Computed values

Crystal; System; Method; Remark; Mixing enthalpy ΔH_mix with respect to Bi4S3Se3 and Sb4S3Se3 in the same 2D structure [meV/atom]
Bi3Sb5S6Se6; sheet; PET-OMat-S (machine-learned potential); doubtful: it includes the strain energy of another functional's geometry; -2.659
BiSb7S6Se6; sheet; DFT (LDA); doubtful: it includes the strain energy of another functional's geometry; -2.508